Formula & Symmetry & System & Method & Theoretical Kane energy of the transition across the least direct gap [eV] \\
\hline
rhombohedral potassium mercury arsenide K$_{4}$HgAs$_{2}$ & R$\bar{3}$m & - & r²SCAN+rVV10 & 0.00 \\
monoclinic zinc selenide ZnSe$_{6}$ & C2 & gap: HSE06, wavelength: 589, thickness: 500 & r²SCAN+rVV10 & 1.18 \\
LiSbS2 & P21/m & - & r²SCAN+rVV10 & 1.58 \\
hexagonal cesium niobium sulfide CsNbS$_{2}$ & P6$_{3}$/mmc & - & r²SCAN+rVV10 & 2.63 \\
rhombohedral barium strontium sulfide BaSrS$_{2}$ & R$\bar{3}$m & gap: HSE06, wavelength: 589, thickness: 500 & r2SCAN & 1.45 \\
Na3TaO4 & C2/m & gap: HSE06, wavelength: 589, thickness: 500 & r2SCAN & 1.48 \\
monoclinic Sn$_{2}$P$_{2}$Se$_{6}$ (tin hexaselenohypodiphosphate) & P2$_{1}$/c & - & r²SCAN+rVV10 & 0.29 \\
Hf3ZrO4Se4 & R3 & - & r2SCAN & 0.12 \\
orthorhombic calcium mercury arsenide Ca$_{2}$HgAs$_{2}$ & Cmc2$_{1}$ & - & r²SCAN+rVV10 & 1.26 \\
cristobalite-type BPO4 & I-4 & gap: HSE06, wavelength: 589, thickness: 500 & r2SCAN & 0.15 \\
tetragonal BaUO$_{2}$F$_{4}$ & I$\bar{4}$ & - & r2SCAN & 0.00 \\
InSn2SbO8 & C2/m & gap: HSE06, wavelength: 589, thickness: 500 & r2SCAN & 0.00 \\
triclinic Ag$_{2}$WO$_{4}$ (disilver tungstate) & P1 & gap: HSE06, wavelength: 589, thickness: 500 & r2SCAN & 0.00 \\
tetragonal ThGeO$_{4}$ (thorium orthogermanate) & I4$_{1}$/amd & - & r2SCAN & 1.52 \\
orthorhombic lutetium yttrium sulfide LuYS$_{3}$ & Pnma & - & r2SCAN & 0.00 \\
orthorhombic W$_{2}$O$_{5}$Cl$_{2}$ & Cmm2 & - & r²SCAN+D4 & 1.49 \\